{"compound": "LuZnSi", "space_group": "P-6m2, no. 187", "system": "wavelength: 633, thickness: 10", "method": "PBEsol, from the optical spectrum", "plasma energy of the free electrons [eV]": 5.01}
{"compound": "LiNiGe", "space_group": "P4/nmm", "system": "wavelength: 633, thickness: 10", "method": "r²SCAN, from the optical spectrum", "plasma energy of the free electrons [eV]": 5.12}
{"compound": "Sr2Pd2GeP", "space_group": "P-6m2, no. 187", "method": "r²SCAN+rVV10, from the optical spectrum", "plasma energy of the free electrons [eV]": 5.18}
{"compound": "CaAu2", "space_group": "P6/mmm", "method": "r²SCAN, from the optical spectrum", "plasma energy of the free electrons [eV]": 5.96}
{"compound": "LiZnGe", "space_group": "P-6m2, no. 187", "method": "r²SCAN, from the optical spectrum", "plasma energy of the free electrons [eV]": 4.04}
{"compound": "Sc2RuOs", "space_group": "Fm-3m, no. 225", "method": "r²SCAN, from the optical spectrum", "plasma energy of the free electrons [eV]": 7.58}
{"compound": "Zr2Ag2Al", "space_group": "I4/mmm, no. 139", "method": "r²SCAN, from the optical spectrum", "plasma energy of the free electrons [eV]": 4.59}
{"compound": "CaPtGe", "space_group": "Pnma, no. 62", "system": "wavelength: 633, thickness: 10", "method": "PBEsol, from the optical spectrum", "plasma energy of the free electrons [eV]": 3.94}
{"compound": "KNaAu", "space_group": "Pnma, no. 62", "method": "r²SCAN, from the optical spectrum", "plasma energy of the free electrons [eV]": 2.82}
{"compound": "Na2InPb", "space_group": "Pmmm, no. 47", "method": "r²SCAN+rVV10, from the optical spectrum", "plasma energy of the free electrons [eV]": 7.41}
{"compound": "CaAlSi3", "space_group": "P3m1, no. 156", "system": "wavelength: 200, thickness: 10", "method": "r²SCAN, from the optical spectrum", "plasma energy of the free electrons [eV]": 4.93}
{"compound": "CuSeS", "space_group": "P2_13, no. 198", "method": "r²SCAN, from the optical spectrum", "plasma energy of the free electrons [eV]": 3.96}
{"compound": "MoCoB", "space_group": "Pnma, no. 62", "method": "r²SCAN, from the optical spectrum", "plasma energy of the free electrons [eV]": 2.02}
{"compound": "Sr4NiAg", "space_group": "Pmc2_1, no. 26", "method": "r²SCAN, from the optical spectrum", "plasma energy of the free electrons [eV]": 2.62}
{"compound": "RhAs (rhodium monoarsenide)", "space_group": "P6_3/mmc, no. 194", "method": "r²SCAN, from the optical spectrum", "plasma energy of the free electrons [eV]": 6.40}
{"compound": "YSb4Te3", "space_group": "Pm-3m, no. 221", "system": "wavelength: 532, thickness: 10", "method": "PBE, from the optical spectrum", "plasma energy of the free electrons [eV]": 8.10}
{"compound": "BaCu2Sb2", "space_group": "P4/nmm, no. 129", "method": "r²SCAN+rVV10, from the optical spectrum", "plasma energy of the free electrons [eV]": 4.58}
{"compound": "In3Te", "space_group": "Pm-3m", "method": "r²SCAN+rVV10, from the optical spectrum", "plasma energy of the free electrons [eV]": 5.48}
{"compound": "SrCu2Sn2", "space_group": "C2/m, no. 12", "method": "r²SCAN, from the optical spectrum", "plasma energy of the free electrons [eV]": 4.94}
{"compound": "TlTe2", "space_group": "I4/mmm", "system": "wavelength: 633, thickness: 10", "method": "r²SCAN+rVV10, from the optical spectrum", "plasma energy of the free electrons [eV]": 6.83}
{"compound": "Cs4MgC16", "space_group": "P-3m1, no. 164", "method": "r²SCAN, from the optical spectrum", "plasma energy of the free electrons [eV]": 2.89}
{"compound": "LaCl", "space_group": "P63/mmc", "system": "wavelength: 633, thickness: 10", "method": "r²SCAN+rVV10, from the optical spectrum", "plasma energy of the free electrons [eV]": 3.89}
{"compound": "Mg2B", "space_group": "Pnma, no. 62", "system": "wavelength: 250, thickness: 10", "method": "PBEsol, from the optical spectrum", "plasma energy of the free electrons [eV]": 5.40}
{"compound": "BiO (bismuth monoxide)", "space_group": "R-3m, no. 166", "system": "wavelength: 633, thickness: 10", "method": "r²SCAN, from the optical spectrum", "plasma energy of the free electrons [eV]": 5.38}